Computed values

Q: What does LC-ωPBE-D3(BJ)/SMD//B3LYP-D4 give for the aqueous cleavage of the Si-O bond of Si(OH)3-OB(OH)2 (a cluster model of borosilicate glass) by HF2⁻ with NH4⁺ (3 further explicit waters, etchant at 1 mol/L, its parts already together, associative path) (remark: this method missed its lab check)?
A: The Gibbs free energy of the reactant complex relative to the separated reactants at 25 °C is 8.8 kJ mol⁻¹, the relative Gibbs energy of TS1 (Si-F formation, 25 °C, separated reactants taken as zero) is 43.6 kJ mol⁻¹, the Gibbs free energy of the first intermediate (adduct) relative to the separated reactants at 25 °C is 26.8 kJ mol⁻¹, the TS2 free energy vs. free reactants (2 H transfers, 25 °C) is 37.8 kJ mol⁻¹, the Gibbs energy ΔG of the 2nd intermediate (addition complex) relative to the infinitely separated reactants at 25 °C is 32.8 kJ mol⁻¹ and the ΔG(TS3, Si–O cleavage) vs. separated reactants at 25 °C is 39.1 kJ mol⁻¹.

Q: What does PBEsol on HSE06 geometries give for the In(Hf)-In(Hf) complex in m-HfO2 (charge -1, spin 1/2, about C1 symmetry, nucleus: In with 7 O at 2.11 to 2.31 Å, part of the defect, 2.19 Å from the atom with the most spin, mean of 2 alike) (remark: this charge is never the stable one)?
A: The NQCC of ¹¹⁵In is 85.2 MHz and the atomic spin population (Voronoi partitioning) is -0.003 electrons.

Q: What does B3LYP-D4/C-PCM give for the first transition state in the aqueous cleavage of the Si-Si bond of Si(OH)3-Si(SiH3)3 (a cluster model of silicon) by HF (3 further explicit waters, etchant at 1 mol/L, associative path; at this point: Si-F forms)?
A: The length of the Si–Si bond to the leaving group is 2.336 Å, the imag. freq. (abs. value) is 154 cm^-1, the Si-F distance (forming bond) is 2.189 Å and the attack angle relative to the bond to the leaving group is 80 degrees.

Task: estimate the TASK on r2SCAN geometries result for Mn-doped 3C-SiC (F-43m) with 3.12% of the C sites substituted (1.5×10²¹ cm⁻³) (dopants neutral and periodically arranged, cell fixed at undoped r2SCAN, Wyckoff site symmetry m, no SOC) (remark: not checked against measurements; another form is close in energy, and other methods may prefer it).
Answer: mean energy of the minority-spin Mn d level in the conduction band above the valence band edge 3.96 eV, minority-spin Mn d conduction-band level bottom above the VBM 2.47 eV, top of the minority-spin Mn d level in the conduction band above the valence band edge 5.45 eV, occupancy of the minority-spin Mn d resonance in the conduction band 0.0 % and Mn weight of the minority-spin Mn d level in the CB 42 %

Q: What does DFT (PBEsol) give for randomly placed Ru atoms on Ir sites in Ir [Fm-3m] (25.0 per 100 lattice sites)?
A: The root-mean-square displacement of atoms from their ideal lattice positions is 0.02 Å and the greatest principal strain in any simulation cell with respect to the perfect crystal of equal volume, uncertain by ≤2 points is 0.1 %.

Q: What does r2SCAN meta-GGA give for tetragonal TiAl [P4/mmm] (L1_0 structure, under hydrostatic tension) (remark: run without spin, though a magnetic state lies lower at the highest stress)?
A: The d(Ti–Al) of the most stretched bond at mean linear strain ε = 0% is 2.842 Å, the d(Ti–Al) of the most stretched bond at mean linear strain ε = 0.8% is 2.865 Å, the d(Ti–Al) of the most stretched bond at mean linear strain ε = 2% is 2.899 Å, the d(Ti–Al) of the most stretched bond at mean linear strain ε = 4% is 2.957 Å, the d(Ti–Al) of the most stretched bond at mean linear strain ε = 6% is 3.014 Å and the d(Ti–Al) of the most stretched bond at mean linear strain ε = 8% is 3.072 Å.

Q: What does r2SCAN meta-GGA give for Pt on In's site in InAl3P4 [P-43m] (an ordered alloy) (remark: this charge state isn't settled)?
A: The d_min(Pt–P), q = +1 is 2.34 Å, the magnitude of the Pt displacement from its lattice site for defect charge +1 is 0.13 Å, the d_min(Pt–P), q = 0 is 2.38 Å, the magnitude of the Pt displacement from its lattice site for defect charge 0 is 0.00 Å, the d_min(Pt–P), q = -1 is 2.36 Å and the magnitude of the Pt displacement from its lattice site for defect charge -1 is 0.15 Å.

Task: estimate the RPBE ΔSCF on r2SCAN+rVV10 geometries result for a C atom (bonded to H, O and 2 C) of intact adsorbed iPrOH on clean Pt(111) (coverage = 0.94/nm2).
Answer: C 1s core-level binding energy (CLBE, Fermi-level reference, aligned to one measured peak) 285.70 eV

Q: What does harmonic transition-state theory on r2SCAN+rVV10//rev-vdW-DF2 give for the reaction Al(EtCp)Cl2* → Al(EtCp)Cl* + Cl* on Al/Ru-terminated RuAl(110) (remark: the same calculation in rev-vdW-DF2 missed its lab check on barriers; the slab's lower magnetic state isn't used)?
A: The log10 of the reaction probability per gas-surface collision at 300 °C is 0.0.

Q: What does HSE06 hybrid DFT give for the Au(Si)-Ge(Si) complex in Si-I (charge +1, spin 1, about Cs symmetry, nucleus: Si with 4 Si at 2.35 to 2.36 Å, 5.87 Å from the atom with the most spin) (remark: the ground state is unsure)?
A: The atomic spin population (Voronoi partitioning) is 0.025 electrons, the atomic s spin population ρs (PAW sphere) is 0.002 electrons, the p-orbital spin population in the atom's PAW sphere is 0.011 electrons and the atomic d spin population ρd (PAW sphere) is 0.001 electrons.

Task: estimate the r2SCAN+rVV10 result for the band of the C-H stretch of CH3 bonded to N (the 4th highest in wavenumber of 6 such; 2 modes per cell) at the reacting site after the step Hf(NMe2)4 → Hf(NMe2)3* + NMe2* on bare AlN(10-10) (0.9 nm² cell) (remark: not checked against measurements; the product may have lower forms).
Answer: infrared band strength per cell for out-of-plane polarisation 15 km/mol

Task: estimate the r2SCAN meta-GGA result for a Zn atom (bonded to 4 O; 3.32 Å from the defect) at an O vacancy (charge +2; the missing O was bonded to 4 Zn; nearest metals Zn at 2.2 Å, Zn at 2.2 Å, Zn at 2.3 Å, Zn at 2.6 Å and In at 2.9 Å) in amorphous In-Zn-O with In:Zn = 1:5 (remark: not checked against measurements; a learned potential made the glass; without the cell's charged background, about 0.2 eV higher per unit of positive charge; with the core hole its sign may differ).
Answer: initial-state Zn 1s core-level shift (CLS) from the mean Zn binding energy in the defect-free film 0.01 eV and defect-induced initial-state shift in the Zn 1s binding energy of the same atom -0.20 eV